InAlSe3 in R32 by RPBE (remark: doubtful: it includes the strain energy of another functional's geometry) => formation energy -0.51 eV per atom
NiPS3 in C2/m, sheet, 1 layer by PBE+D3(BJ) (remark: not the ground state) => formation energy -0.28 eV per atom
Pr2Co2I in P63/mmc by PET-OMat-S (machine-learned potential) => formation energy -0.61 eV per atom
C54-TiSi2 by PBEsol (remark: doubtful: it includes the strain energy of another functional's geometry) => formation energy -0.66 eV per atom [experimental value: formation enthalpy = -42.9 kcal/mol, or -0.62 eV/atom (orthorhombic)]
Ba2ZrPbO6 in Fm-3m by PBEsol => formation energy -2.60 eV per atom
In5GaAl2P6Sb2 in Pm by MACE-MPA-0+D3(BJ) (machine-learned potential) => formation energy -0.18 eV per atom
Cd3HgCl5Br3 in Cm by PBEsol+D3(BJ) (remark: doubtful: it includes the strain energy of another functional's geometry) => formation energy -1.03 eV per atom
InAlO3 in R32 by PBE => formation energy -2.16 eV per atom
La2ScAlO6 in R-3 by BLYP (remark: doubtful: it includes the strain energy of another functional's geometry) => formation energy -3.48 eV per atom
Mo2AsP in Pmc21 by LDA (remark: doubtful: it includes the strain energy of another functional's geometry) => formation energy -0.42 eV per atom
SnSiGe2 in R3m by PBE+D3(BJ) (remark: doubtful: it includes the strain energy of another functional's geometry) => formation energy 0.09 eV per atom
HfZrV2H8 in R-3m by PBE => formation energy -0.31 eV per atom